compound & system & method & remark & valence band maximum below the vacuum level [eV] \\
\hline
In1 Sb1 Se1 Te2 & 2D form, strained +1.5% along both in-plane axes & HSE06@PBE & doubtful & 5.8 \\
ordered W$_{0.5}$Mo$_{0.5}$S$_{1.75}$Se$_{0.25}$ & 2D form, strained +0.5% along both in-plane axes & HSE06 & doubtful & 6.1 \\
Ge1 Sb2 Se2 Te2 & 2D form & LDA & doubtful & 5.2 \\
O2 Pb1 & 2D form & PW91 & - & 8.2 \\
As & 2D form & rev-vdW-DF2 & - & 4.6 \\
Ge1 S4 Sb2 & 2D form & PBEsol & doubtful & 5.0 \\
Mo1 O3 & 2D form & PBEsol & - & 8.5 \\
Ge2Bi2S5 & sheet & r2SCAN & - & 5.9 \\
Mo1 S2 & 2D form, ε$_{yy}$ = +1.5%, other strain components zero, y in-plane and ⊥ shortest lattice vector & PBE & - & 5.9 \\
S1 Se1 V1 & 2D form & PBE & - & 5.7 \\
ordered In$_{0.5}$Ga$_{0.5}$Se & 2D form, ε$_{yy}$ = +1.6%, other strain components zero, y in-plane and ⊥ shortest lattice vector & HSE06+D3(BJ) & doubtful: the step to a band edge, which was taken from another method's bands, may not hold here & 6.3 \\
S1 Sn1 & 2D form & r2SCAN & doubtful: it relaxed to a cell whose proportions differ from the given one's by over 8% & 5.0 \\